Calculated properties

Crystal; Space group; Theory; Remark; Energy of formation [eV/atom]; experiment
chalcopyrite copper gallium ditelluride; I-42d, No. 122; r²SCAN+D3(BJ); -; -0.31; formation enthalpy = -168.2 kJ/mol, or -0.4358 eV/atom
Zn4In3HgAl4; I4mm, No. 107; rev-vdW-DF2; doubtful: it includes the strain energy of another functional's geometry; 0.06; -
CaLaS2F; P4/nmm, No. 129; vdW-DF-cx; -; -2.89; -
CdZn3SeTe3; R3m, No. 160; PET-OMAD-S (machine-learned potential); -; -0.45; -
AgLuZn; P-62m, No. 189; HSE; -; -0.31; -
Cu4TiTe4; I-42m, No. 121; AM05; -; -0.10; -
rhombohedral tetraaluminium tricarbide; R-3m, No. 166; r²SCAN-L; -; -0.26; formation enthalpy = -50 kcal/mol
LaZnSi; I-4m2, No. 119; r²SCAN; -; -0.69; -
Ga5N2AsSb2; R3m, No. 160; HSE; -; 0.09; -
Rb2CdSnCl6; R-3; PET-OMAD-S (machine-learned potential); -; -1.47; -
Hg3BeSe2Te2; Pmm2, No. 25; GGA-PBEsol; -; -0.21; -
Cs2Nb2TeSSe4; P1; PET-MAD-S 1.6 (machine-learned potential); -; -1.07; -
Ta3Mo; Immm; HSE; doubtful: it includes the strain energy of another functional's geometry; -0.13; -
W2Cr3Mo; Amm2, No. 38; RPA@r²SCAN; -; 0.08; -
ReSn4; I4/mmm, No. 139; optPBE-vdW; -; 0.26; -
Rh2Ga2Ge; P-3m1, No. 164; r²SCAN+rVV10; -; -0.51; -
CsKNa2Te2; P-3m1, No. 164; PET-OMAD-S+D3(BJ) (machine-learned potential); -; -1.01; -
In5P4As; I-4, No. 82; r²SCAN; -; -0.38; -
Y3FeNi2; P4/mmm, No. 123; optPBE-vdW; -; -0.27; -
MnAu5; Cmmm, No. 65; r²SCAN+rVV10; -; -0.15; -
V4C3O; Cmmm, No. 65; HSE; -; -0.91; -
Nb3RuCN2; Immm, No. 71; r²SCAN+rVV10; -; -0.73; -
SiC (carborundum); P3m1, No. 156; revTPSS; -; -0.37; SiC (phase not stated): formation enthalpy = -65.3 kJ/mol (298 K, marked uncertain)
Ba2H3Br; P-3m1; SevenNet-0 (machine-learned potential); -; -1.06; -
Mg2HgZnTe4; Pmm2; DFT-LDA; -; -0.54; -
Cu2GaAlTe4; I-4, No. 82; GGA-PBEsol; -; -0.26; -
Al3B2As5; I-4m2, No. 119; r²SCAN+rVV10; -; -0.23; -
A15 Ti3Au; -; PET-OMat-S (machine-learned potential); -; -0.37; -
Ga2B2AsPSb2; C2, No. 5; MS-PBEl; -; 0.04; -
Pb2SbBr; R-3m, No. 166; mBEEF; -; -0.43; -
Ba2TeCl2; P-3m1, No. 164; DFT-LDA; -; -2.59; -
Ti6Ga2C; P4/mmm, No. 123; DFT-LDA; doubtful: it includes the strain energy of another functional's geometry; -0.51; -